First-principles data

[DFT-LDA] KNaSr₂Cl₆ (R3), -1.6% (10-10) biaxial strain (remark: doubtful): harmonic average of the effective mass of holes over crystal directions = 1.549 mₑ
[LAK] R-Nb2O5 (C2/m): harmonic average of the effective mass of holes over crystal directions = 1.944 mₑ
[r2SCAN meta-GGA] C2H7N3O2 (P-1) (remark: doubtful): harmonic average of the effective mass of holes over crystal directions = 3.455 mₑ
[DFT-LDA] C₇H₆N₂ (P2₁), P = 2 GPa: harmonic average of the effective mass of holes over crystal directions = 5.001 mₑ